First-principles data

Ni₇Ge₃ (nickel germanide) (Cmmm); r2SCAN meta-GGA; energy of formation: -0.20 eV per atom
Ge₃LiNa₂S₅Se (P1̄); HSEsol; volume: 23.7 Å³ per atom
BeCuGaHgTe₄ (I4̄); r²SCAN+rVV10; density: 6.49 g/cm³; energy above competing phases: 11 meV/atom; cohesive energy: 3.03 eV/atom
GaTaMo2Te3 (P21/m); r²SCANh; net moment: 0.00 μB per atom
SrLa₂Cu₂O₇ (strontium lanthanum copper oxide) (I4mm); r2SCAN meta-GGA; shear modulus: 90 GPa; Young's modulus: 227 GPa
intermetallic Pd₁₂Ag₆Tl(011̄2) surface (R3̄); r2SCAN meta-GGA; work function: 4.64 eV
intermetallic ScCu₄Au(1 0 0) surface (F4̄3m); r2SCAN meta-GGA; surface energy: 1.72 J/m²
RbSr₆N₁₂ (rubidium strontium nitride) (I4/mmm); HSE06 hybrid DFT; computed band gap: 0.00 eV
B₆Nb₈Si₃W₇ (I4/mcm); r2SCAN meta-GGA; bulk modulus: 271 GPa
Sc₄Pd₃Si (scandium palladium silicide) (Im3̄m); r2SCAN meta-GGA; mean surface energy of the equilibrium shape: 1.31 J/m²; flatness of the equilibrium shape: 1; elongation of the equilibrium shape: 1; sphericity of the equilibrium shape: 0.95; formation energy of a 5 nm particle: -0.667 eV per atom
Mn₇Si₁₂ (manganese silicide) (I4₁22); r2SCAN meta-GGA; density: 5.36 g/cm³; energy above competing phases: 32 meV/atom; cohesive energy: 4.37 eV/atom
AlGeSe (R-3m); an optimally tuned hybrid (PBE-based); tuned share of exact exchange at short range: 25.5 %; spread of the Wannier function that it's tuned on: 2.29 Å²
Ag3TeBr (P213); r²SCAN+rVV10; energy of formation: -0.15 eV per atom
V2O5 (Pnnm); r²SCAN+U; net moment: 0.00 μB per atom
intermetallic Li₄Ru₆Ga₂Al₅ (I4/mmm); r2SCAN meta-GGA; energy of formation: -0.50 eV per atom
RbHf₆N₇ (rubidium hafnium nitride) (R3m); r2SCAN meta-GGA; shear modulus: 116 GPa; Young's modulus: 291 GPa
GeSi (R3̄m); HSE06 hybrid DFT; computed least direct gap: 1.31 eV; computed band gap with spin-orbit coupling: 0.75 eV [measured: Si0.5Ge0.5 (alloy, amorphous): optical gap 1.43 eV (film, hydrogenated a-Si,Ge:H, about 50 at.% Ge, magnetron sputtered, Tauc plot)]
AsCs₁₀Cu₄LiNb₄Te₂₀ (C2); r²SCAN+rVV10; energy of formation: -0.80 eV per atom
B₂O₆PdSi (I4̄2d); r²SCAN+rVV10; shear modulus: 77 GPa; Young's modulus: 195 GPa
Al₂C₃Cd₄Nb₄Ti₂ (P3̄m1); r²SCAN+rVV10; energy of formation: -0.53 eV per atom
Ba3AgSbO6 (R-3c); r2SCAN meta-GGA; net moment: 0.00 μB per atom
intermetallic V₂Mn₃Co (P4/mmm); r2SCAN meta-GGA; energy of formation: -0.19 eV per atom
C₃ScSnTaZr₂ (P6₃mc); r2SCAN meta-GGA; shear modulus: 116 GPa; Young's modulus: 283 GPa
FO₂Ta (Imma); r²SCAN+rVV10; density: 6.53 g/cm³; energy above competing phases: 11 meV/atom; cohesive energy: 7.00 eV/atom
BaTmCuS3 (Cmcm); r2SCAN meta-GGA; density: 5.71 g/cm³; energy above competing phases: -72 meV/atom
NaAu(SO4)2 (P21/c); r2SCAN meta-GGA; density: 4.17 g/cm³; energy above competing phases: -27 meV/atom; cohesive energy: 4.05 eV/atom
La₁₀Zn₆O₂₁ (lanthanum zinc oxide) (Pm); r²SCAN+U; density: 6.41 g/cm³; energy above competing phases: 96 meV/atom
BaCoGaGe2 (I4mm), (102) surface; r2SCAN meta-GGA; surface energy: 0.85 J/m²
CaRu₂O₆ (calcium ruthenium oxide) (P3̄1m); r2SCAN meta-GGA; density: 4.93 g/cm³; energy above competing phases: -43 meV/atom; cohesive energy: 5.18 eV/atom
ZnIn2SnSb4 (I-42m), (211) surface; r²SCAN+rVV10; surface energy: 0.62 J/m²
Ni₇Pt₂B₈ (nickel platinum boride) (C2/m); r2SCAN meta-GGA; density: 9.90 g/cm³; energy above competing phases: 48 meV/atom; cohesive energy: 5.70 eV/atom; states at Fermi level: 0.27 per eV per atom
TaWC₂ (tantalum tungsten carbide) (P6₃/mmc); r2SCAN meta-GGA; density: 14.69 g/cm³; energy above competing phases: 228 meV/atom; cohesive energy: 7.99 eV/atom; states at Fermi level: 0.32 per eV per atom